Simulation summary

Compound  Space group  Case  Method  Remark  Result
amorphous gallium-zinc oxide (1:1 Ga:Zn)  -  O atom (of a hydroxyl; neighbours Ga at 1.89 Å (which has 4 O), Ga at 2.15 Å (5 O); H at 0.999 Å; 1.0 Å from the defect) at interstitial H (charge +1; as a hydroxyl; nearest metals Ga at 2.4 Å, Zn at 2.6 Å, Zn at 2.6 Å, Ga at 2.6 Å and Zn at 2.7 Å)  HSE06 ΔSCF on r2SCAN geometries  a learned potential made the glass; without the cell's charged background, about 0.2 eV higher per unit of positive charge  core-level O 1s binding-energy shift (relative to its element's mean in the defect-free film) 1.30 eV
amorphous In-Ga oxide (In:Ga = 2:1)  -  O atom (neighbours Ga at 1.85 Å (which has 4 O), In at 2.19 Å (5 O), In at 2.20 Å (6 O), In at 2.39 Å (6 O); 2.52 Å from the defect) at an O vacancy (charge +2; the missing O was bonded to 3 In; nearest metals In at 1.8 Å, In at 2.1 Å, In at 2.5 Å, In at 3.3 Å and Ga at 3.3 Å)  HSE06 ΔSCF on r2SCAN geometries  not checked against measurements; a learned potential made the glass; includes a lasting rearrangement of the glass; without the cell's charged background, about 0.2 eV higher per unit of positive charge  core-level O 1s binding-energy shift (relative to its element's mean in the defect-free film) 0.65 eV
amorphous In3GaZn2O8 with an amorphous HfO2 overlayer  -  O atom (bonded to 2 Al at 1.78 to 1.82 Å and 1 Zn at 1.88 Å; bonded to the added Al; 1.2 Å into the amorphous HfO2 from the interface) at an O vacancy with 2 Al in place of 2 Hf beside it (charge 0; 1.1 Å into the amorphous HfO2 from the interface) in a stack  PBEsol ΔSCF on HSE06 geometries  atoms' shifts narrowly missed their lab check; one small model of the interface; includes a wider rearrangement of the stack; atoms move off their sites  core-level O 1s binding-energy shift (relative to the mean line inside the amorphous HfO2 without the defect) -0.07 eV; initial-state part of the O 1s shift (relative to the mean line inside the amorphous HfO2 without the defect) -0.55 eV; final-state (screening) part of the O 1s shift (relative to the mean line inside the amorphous HfO2 without the defect) 0.48 eV
amorphous In-Ga-Zn oxide (In:Ga:Zn = 1:4:1)  -  O atom (neighbours Zn at 1.94 Å (which has 4 O), Zn at 1.95 Å (5 O), Ga at 1.97 Å (5 O), In at 2.50 Å (4 O); 3.4 Å from the defect) at an O vacancy holding one H (charge -1; as H on metal; the missing O was bonded to 1 In, 1 Ga and 1 Zn; nearest metals Ga at 1.5 Å, In at 1.8 Å, Zn at 2.3 Å, In at 3.4 Å and Ga at 3.6 Å)  r2SCAN ΔSCF  not checked against measurements; a learned potential made the glass; metals trap two of the electrons, and in HSE06 such forms are almost never as stable as charge +1; without the cell's charged background, about 0.2 eV higher per unit of positive charge  core-level O 1s binding-energy shift (relative to its element's mean in the defect-free film) -0.76 eV
amorphous In3GaZn2O8 with an amorphous Al2O3 overlayer  -  O atom (bonded to 1 Al at 1.77 Å and 2 In at 2.07 to 2.15 Å; 2.5 Å from the defect's centre; 2.0 Å into the amorphous In3GaZn2O8 from the interface) at an O vacancy with added S (charge +4; 1.3 Å into the amorphous In3GaZn2O8 from the interface) in a stack  HSE06 ΔSCF  atoms' shifts narrowly missed their lab check; one small model of the interface; includes a wider rearrangement of the stack; atoms move off their sites; the passivant doesn't stay bonded at the defect  core-level O 1s binding-energy shift (relative to the same atom without the defect) 1.55 eV
GaN (10-10) face with all top gallium sites singly occupied by NH2 and all top nitrogen sites singly occupied by hydrogen  -  O atom (in O2; bonded to O, and to Ga of the surface; accepting an H bond from N) of reacted O3 (split into H2NO (with NH2 from the slab, with no bond to the surface) and O2 (on Ga)), areal coverage of 1.01 per square nanometer  r2SCAN ΔSCF on r2SCAN+rVV10 geometries  not checked against measurements; other products may be lower  core-level O 1s binding-energy shift (relative to O bonded to O in gaseous O3) -5.60 eV; initial-state part of the O 1s shift (relative to O bonded to O in gaseous O3) -2.75 eV; final-state (screening) part of the O 1s shift (relative to O bonded to O in gaseous O3) -2.85 eV
monoclinic ZrO2  P21/c  Ge on Zr's site next to Ge on Zr's site, charge -2, atom: O with 1 Ge at 1.86 Å and 2 Zr at 2.20 to 2.24 Å, 1.9 Å from the defect  PBEsol ΔSCF on r2SCAN geometries  such values missed their lab check  core-level O 1s binding-energy shift (relative to the same site in the perfect crystal) -0.51 eV; core-level O 1s binding-energy shift (relative to the mean over O's sites in the perfect crystal) -0.29 eV
a-In–Ga–Zn–O with cation ratio In:Ga:Zn = 3:1:2  -  O atom (of those within 4 Å) whose 1s level changes most at an O vacancy (charge 0)  LAK ΔSCF on r2SCAN geometries  not checked against measurements; a learned potential made the glass; some sites may ionize in a larger cell; some sites include a lasting rearrangement of the glass  core-level O 1s binding-energy shift (relative to its element's mean in the defect-free film, mean over 24 sites) 0.00 eV; core-level O 1s binding-energy shift (relative to its element's mean in the defect-free film, lowest of 24 sites) -0.56 eV; core-level O 1s binding-energy shift (relative to its element's mean in the defect-free film, highest of 24 sites) 0.72 eV; scatter (1σ) of the core-level O 1s binding-energy shift (over 24 sites) 0.37 eV; core-level O 1s binding-energy shift (relative to its element's mean in the defect-free film, mean over the 5 sites where it's bonded to 3 In and 1 Zn) -0.31 eV; core-level O 1s binding-energy shift (relative to its element's mean in the defect-free film, mean over the 5 sites where it's bonded to 1 In, 1 Ga and 2 Zn) 0.20 eV